With the study of doping limits (r2SCAN+rVV10, against HSE06's band edges), we obtain for As1 Br1 Cd2 [#122] an E_CBM − E_pin for n-type doping of -0.22 eV.